First-principles data

Compound; Space group; Case; Theory; Remark; Result
NiPd₂Zn₃; P4/mmm, tetragonal; -; DFT-r2SCAN; -; electronic density of states near the Fermi level (within about 0.4 eV) 0.284 states/eV per atom
ordered Ta₀.₆₂₅Nb₀.₃₇₅W; Cmm2, orthorhombic; -; r²SCAN+SOC; -; formation energy -0.05 eV/atom
TiWMoAl; F4̄3m, cubic; neutral Ti-on-Al antisite, relative to the pure elements, supercell of 32 atoms; optB86b-vdW; doubtful: it includes the strain energy of another functional's geometry; ΔEf -0.53 eV
WIrRh; P2₁/m, monoclinic; -; DFT-r2SCAN; -; average volume per atom 14.5 Å³ per atom